Simulation summary

* CaZn in Cmcm, orthorhombic: r²SCAN dω/dP of the highest-frequency phonon 7.6 cm-1/GPa, Grüneisen parameter γi of the highest-wavenumber mode 1.41, lowest mode gamma of vibrations at 50 cm-1 or higher 0.8, bulk modulus B 34 GPa
* CsEr6CI12 in R-3, rhombohedral, at a temperature of 300 K: r2SCAN+rVV10 cutoff frequency for 50% of the phonon heat transport 21 cm^-1, cutoff frequency for 90% of the phonon heat transport 58 cm^-1